## Li2I3 [R-3c], under an applied pressure of 4 GPa
CHGNet 0.3.0 (machine-learned potential) results
mean atomic volume: 26.7 A^3/atom

## CaNi4Sn2 [I4/mcm]
PBE results
mean atomic volume: 16.6 A^3/atom